formula  space group  method  remark  result
C32H22Br2O2  P-1  vdW-DF-cx  doubtful  orientationally averaged effective hole mass (harmonic average) 1.518 m₀
NbLi3SeTe3  R3m  DFT-r2SCAN  -  orientationally averaged effective hole mass (harmonic average) 1.134 m₀; VRH shear modulus G 4.65 GPa; Hill Young's modulus EH 11.85 GPa; single-crystal elastic constant C11 14.33 GPa; single-crystal elastic constant C12 4.37 GPa
Al5InP5Sb  Cm  DFT-r2SCAN  doubtful  orientationally averaged effective hole mass (harmonic average) 0.310 m₀
lanthanum yttrium oxide LaYO3  P2/c  DFT-PBEsol  doubtful  orientationally averaged effective hole mass (harmonic average) 1.155 m₀